Calculated properties

| Crystal | Space group | Case | Method | Remark | Result | experimental value |
|---|---|---|---|---|---|---|
| Mn2GaC | P63/mmc | on the lattice of Mo2GaC | DFT (r2SCAN) | - | net moment 1.40 μB/atom | - |
| Cu2CaSiS3Se | Cm, no. 8 | - | DFT (PBEsol) | - | lowest optical phonon at the zone centre (negative if imaginary) 50.70 cm⁻¹; mean electronic relative permittivity 7.373; long-wavelength refractive index (mean over directions) 2.715 | - |
| CuAl | P2/m, no. 10 | - | DFT (r2SCAN) | - | phonon-limited resistivity at 300 K 6.9 μΩ cm | CuAl (body-centered orthorhombic): resistivity 11.4 μΩ cm |
| SrNiAuZn2 | Cmcm, no. 63 | - | BEEF-vdW | doubtful | energy of mixing from SrAu2Zn2 and SrNi2Zn2 in the I4/mmm structure -8.616 meV/atom | - |